Simulation summary

DFT-LDA predicts that a sheet of MoReS4 (+3% biaxial strain in its plane) has a mean distance to the nearest neighbour of 2.369 Å, a height between the outermost atoms of 3.156 Å, a shortest distance from Mo to its first shell of neighbours of 2.378 Å and a longest distance from Mo to its first shell of neighbours of 2.441 Å.
DFT (PBEsol) gives TiP-type HfP a density of states within about 0.2 eV of the Fermi level of 0.242 states/eV per atom.
DFT (PBE) predicts that CoTaGe₂Si₂ (No. 160) has an energy of formation of -0.1 eV/atom.
r2SCAN meta-GGA gives Ti8C5 (R-3m) (+1.5% biaxial strain in the (0001) plane) a volume of 13 Å³/atom.